Simulation summary

Crystal & Symmetry & Case & Theory & Remark & Vertical emission energy for radiative capture of an electron by the defect in charge state +4 [eV] & E_abs for electron photoemission to the conduction band from q = +3 (vertical) [eV] \\
\hline
monoclinic HfO2 & No. 14 & Se-for-O substitution (Se_O), O site type: 4 × Hf at mean 2.20 Å, spin polarization 0 μB at q = +4 and 1 μB at q = +3, metastable minimum used for q = +3 & DD-r2SCAN & it has rearranged away from the named sites; one charge is never the lowest (negative U); an unsure charge correction; such values missed their lab check & 1.50 & 5.82 \\